Simulation summary

Crystal & Space group & Method & Remark & ΔE$_{mix}$ vs. P4/mmm Ba$_{2}$SnTiO$_{6}$ and P4/mmm Sr$_{2}$SnTiO$_{6}$ [meV per atom] \\
\hline
BaSrSnTiO6 & Pmmm & HSEsol & doubtful: it includes the strain energy of another functional's geometry & 3.029 \\